First-principles data

Formula  System  Functional  Remark  ⁹¹Zr dipolar hyperfine term T (A∥ = a_iso + 2T) [MHz]
m-ZrO2  pair made of Zr-site Al and Zr-site Ga (Al_Zr–Ga_Zr), charge -1, spin 1/2, about C1 symmetry, nucleus: Zr with 7 O at 2.03 to 2.29 Å, 2.23 Å from the atom with the most spin  DD-PBE0 on HSE06 geometries  this charge is never the stable one; the isotropic part lacks core polarization  -0.62